Calculated properties

Compound, System, Functional, Remark, Result
polar o-HfO2 with 6.25% of the cations replaced by Si, "(001) epitaxial film, biaxial strain of -2%, alloy modelled by one Hf30Si2O64 SQS, spatially uniform switching where the spacer layers turn polar and the polar layers turn into spacers", GGA-PBEsol, not checked against measurements, "energy barrier for polarization reversal 54.8 meV per formula unit; energy offset of the reversed-polarization state from the starting state, without dopant migration 0.0 meV per formula unit; spontaneous polarization Ps (half the switched charge along c) 50.9 μC cm⁻²"
Sc-doped polar orthorhombic ZrO2 (Pca2₁) with Sc on 6.25% of cation sites and charge-compensating vacancies on 1.56% of O sites, "(111) film, in-plane biaxial strain +1%, a single quasi-random Zr30Sc2O63 configuration, best (lowest) unconstrained path found for reversing P in 32 f.u.", GGA-PBEsol, not checked against measurements, energy barrier for polarization reversal 26.3 meV per formula unit
polar orthorhombic (Pca21) HfO2 with Sr on 3.12% of the cation sites and compensating vacancies on 1.56% of the O sites, "(001) film at +1% biaxial strain, one quasi-random Hf31SrO63 cell, uniform polarization reversal with oxygen crossing the cation planes, through Pbcm", HSE06 on r2SCAN+rVV10 geometries, not checked against measurements, energy barrier for polarization reversal 195.7 meV per formula unit
Y-doped polar orthorhombic Hf0.5Zr0.5O2 (Pca2₁) with Y on 6.25% of cation sites and charge-compensating vacancies on 1.56% of O sites, "(111) film, in-plane biaxial strain +3%, a single quasi-random Hf15Zr15Y2O63 configuration, best (lowest) unconstrained path found for reversing P in 32 f.u.", HSE06 on r2SCAN+rVV10 geometries, not checked against measurements, energy barrier for polarization reversal 4.2 meV per formula unit
polar orthorhombic (Pca21) HfO2, "(101) film at -2% biaxial strain, uniform polarization reversal with oxygen crossing the cation planes, through Pbcm", HSE06 on r2SCAN+rVV10 geometries, not checked against measurements, energy barrier for polarization reversal 173.3 meV per formula unit
polar orthorhombic (Pca21) Hf0.5Zr0.5O2 with Ge on 6.25% of the cation sites, "(001) film at -1% biaxial strain, one quasi-random Hf15Zr15Ge2O64 cell, uniform polarization reversal with the polar and spacer layers swapping roles", DFT-LDA, not checked against measurements, "energy barrier for polarization reversal 33.5 meV per formula unit; energy offset of the reversed-polarization state from the starting state, without dopant migration 0.3 meV per formula unit; spontaneous polarization Ps (half the switched charge along c) 51.8 μC cm⁻²"
yttrium-doped wurtzite Al0.67Sc0.33N (8.33% of cation sites), "(0001) epitaxial film, biaxial strain of -1%, alloy modelled by one Al28Sc16Y4N48 SQS, spatially uniform P reversal passing through hexagonal BN-like layers", HSE06 on r2SCAN+rVV10 geometries, not checked against measurements, energy barrier for polarization reversal 284.6 meV per formula unit
"polar orthorhombic HfO2 whose cation sites are 12.5% Al and 6.25% Ce, with 3.12% of the O sites vacant to compensate", "unstressed, a single quasi-random Hf26Al4Ce2O62 supercell, uniform P reversal in which polar and spacer layers trade places", r2SCAN+rVV10, not checked against measurements, "energy barrier for polarization reversal 28.8 meV per formula unit; energy offset of the reversed-polarization state from the starting state, without dopant migration 12.6 meV per formula unit; spontaneous polarization Ps (half the switched charge along c) 38.1 μC cm⁻²"
gadolinium-doped wurtzite AlN (16.7% of cation sites), "(0001) epitaxial film, biaxial strain of -2%, alloy modelled by one Al40Gd8N48 SQS, spatially uniform P reversal passing through hexagonal BN-like layers", GGA-PBEsol, not checked against measurements, "energy barrier for polarization reversal 518.0 meV per formula unit; energy offset of the reversed-polarization state from the starting state, without dopant migration 8.1 meV per formula unit"
wurtzite GaN with B on 4.17% of the cation sites, "stress-free, one quasi-random Ga46B2N48 cell, uniform polarization reversal through the layered hexagonal structure", HSE06 on r2SCAN+rVV10 geometries, not checked against measurements, energy barrier for polarization reversal 469.0 meV per formula unit
"polar orthorhombic (Pca21) ZrO2 with Ge on 6.25% of the cation sites, with the dopants filling adjacent cation planes in turn, normal to the polar phase's c axis", "stress-free, Zr30Ge2O64 cell, lowest unconstrained path found for polarization reversal in 32 formula units", HSE06 on r2SCAN+rVV10 geometries, not checked against measurements, energy barrier for polarization reversal 1.5 meV per formula unit
wurtzite Al0.75Sc0.25N with In on 16.7% of the cation sites, "stress-free, one quasi-random Al28Sc12In8N48 cell, uniform polarization reversal through the layered hexagonal structure", r2SCAN meta-GGA, not checked against measurements, "energy barrier for polarization reversal 185.8 meV per formula unit; energy offset of the reversed-polarization state from the starting state, without dopant migration 2.9 meV per formula unit; spontaneous polarization Ps (half the switched charge along c) 116.0 μC cm⁻²"
Dy-doped polar orthorhombic Hf0.5Zr0.5O2 (Pca2₁) with Dy on 6.25% of cation sites and charge-compensating vacancies on 1.56% of O sites, "stress-free, one Hf15Zr15Dy2O63 SQS, homogeneous ferroelectric reversal, oxygen shifting across the cation planes via the Pbcm phase", GGA-PBEsol, not checked against measurements, "energy barrier for polarization reversal 147.2 meV per formula unit; energy offset of the reversed-polarization state from the starting state, without dopant migration 3.4 meV per formula unit; spontaneous polarization Ps (half the switched charge along c) 66.2 μC cm⁻²"
scandium-doped wurtzite GaN (33.3% of cation sites), "(0001) film, in-plane biaxial strain +2%, a single quasi-random Ga32Sc16N48 configuration, best (lowest) unconstrained path found for reversing P in 48 f.u.", HSE06 on r2SCAN+rVV10 geometries, not checked against measurements, energy barrier for polarization reversal 72.5 meV per formula unit
wurtzite AlN co-doped with Zn (4.17% of cation sites) and V (2.08% of cation sites), "σ = 0, Al45Zn2VN48 SQS (one configuration), homogeneous P reversal, wurtzite → h-BN-like → inverted wurtzite", r2SCAN meta-GGA, not checked against measurements, "energy barrier for polarization reversal 222.8 meV per formula unit; energy offset of the reversed-polarization state from the starting state, without dopant migration 1.3 meV per formula unit; spontaneous polarization Ps (half the switched charge along c) 134.1 μC cm⁻²"
"Pca2_1 Hf0.5Zr0.5O2:V with 12.5% V and 3.12% charge-compensating vacancies, both on the cation sublattice", "stress-free, one Zr14Hf13V4O64 SQS, homogeneous ferroelectric reversal, oxygen shifting across the cation planes via the Pbcm phase", GGA-PBEsol, not checked against measurements, "energy barrier for polarization reversal 127.1 meV per formula unit; energy offset of the reversed-polarization state from the starting state, without dopant migration -0.8 meV per formula unit; spontaneous polarization Ps (half the switched charge along c) 83.9 μC cm⁻²"